Crystal & Space group & Case & Method & Formation energy from the elements [eV per atom] & experimental value \\
\hline
YGe$_{2}$ & #191 & - & r²SCAN & -0.52 & - \\
gorceixite (BaAl$_{3}$(HPO$_{4}$)(PO$_{4}$)(OH)$_{6}$) & #8 & - & r2SCAN+rVV10 & -2.35 & - \\
Co2MnS6 & P21/c & - & GGA-PBE & -0.42 & - \\
HfNbGaC & #166 & - & r²SCAN & -0.67 & - \\
fcc neodymium & - & spin polarization neglected & GGA-PBE & 0.01 & - \\
MnGeTe$_{2}$ & #31 & - & r2SCAN+rVV10 & -0.28 & - \\
K4PdPtTe4 & Pmmm & - & r²SCAN & -0.96 & - \\
BeSe$_{2}$O$_{5}$ & #5 & - & r2SCAN+rVV10 & -1.33 & - \\
LaWRu4Ge3 & P4/mmm & - & r²SCAN & -0.45 & - \\
CsCaCeF6 & F-43m & - & r2SCAN+U & -3.99 & - \\
AlHTe & #24 & - & r²SCAN & -0.20 & - \\
Fe$_{3}$GeO$_{6}$ & #46 & - & r2SCAN+U & -1.69 & - \\
Ba3AlO & Pm-3m & - & r2SCAN+rVV10 & -1.24 & - \\
Hg$_{2}$AuSe$_{2}$F & #5 & - & r2SCAN+D4 & -0.54 & - \\
PuAsSe & P4/nmm & - & GGA-PBEsol & -1.03 & - \\
WNCl$_{2}$ & #44 & - & r2SCAN+U+rVV10 & -0.57 & - \\
Rh$_{7}$B$_{3}$ & #186 & - & r²SCAN & -0.27 & - \\
Sr$_{2}$ScOsO$_{6}$ & #87 & - & r²SCAN & -2.78 & - \\
ThPt2Si & Cmcm & - & r²SCAN & -1.20 & - \\
SrCuSi$_{2}$O$_{6}$ & #2 & - & r²SCAN & -2.64 & - \\
MgCr$_{3}$VS$_{8}$ & #160 & - & r²SCAN & -1.07 & - \\
distorted rutile CrF2 & P21/c & - & GGA-PBE & -2.21 & formation enthalpy -778 kJ/mol (298 K) \\
KBOS & C2 & - & GGA-PBE & -1.61 & - \\
NaHfPS & #160 & - & HSE & -1.32 & - \\
Fe$_{2}$O(AsO$_{4}$) & #141 & - & r2SCANh & -1.58 & - \\
Bi$_{4}$O$_{5}$Se & #13 & - & r2SCAN+D4 & -1.19 & - \\
thallium antimony sulfide (TlSbS$_{2}$) & #2 & spin polarization neglected & r2SCAN+rVV10 & -0.40 & - \\
KCdP & Pnma & - & HSEsol & -0.38 & - \\
VCrP & #129 & spin polarization neglected & GGA-PBE & -0.49 & - \\
Li$_{3}$La$_{3}$HgTl$_{2}$ & #189 & - & r²SCAN & -0.40 & - \\
PtIrF$_{8}$ & #5 & - & GGA-PBE & -1.31 & - \\
CsFeZrTe$_{3}$ & #63 & - & r2SCAN+rVV10 & -0.88 & - \\